Calculated properties

PBEsol on HSE06 geometries run on monoclinic ZrO2, fluorine-for-oxygen substitution paired with a titanium-for-zirconium substitution, charge 0, spin 1/2, on the O site with 3 Zr at a mean 2.09 Å, about C1 symmetry, nucleus: Zr with 7 O at 2.06 to 2.29 Å, 3.38 Å from the atom with the most spin (remark: hardly checked against measurements for such a metal; the isotropic part lacks core polarization) finished: ⁹¹Zr anisotropic hyperfine coupling constant b (A∥ = a + 2b) = -0.38 MHz
r2SCAN on HSE06 geometries run on ordered Hf0.5Zr0.5O2 (space group No. 7), tungsten-for-hafnium substitution paired with an oxygen monovacancy, polar orthorhombic phase, Hf and Zr in alternate (001) planes, charge 0, spin 1, on the O site with 2 Hf and 2 Zr at a mean 2.19 Å, about C1 symmetry, nucleus: Zr with 6 O at 2.04 to 2.36 Å, 3.3 Å from the atom with the most spin (remark: hardly checked against measurements for such a metal; the isotropic part lacks core polarization; in a test radical the isotropic part was over 25% off the all-electron value) finished: ⁹¹Zr anisotropic hyperfine coupling constant b (A∥ = a + 2b) = 0.78 MHz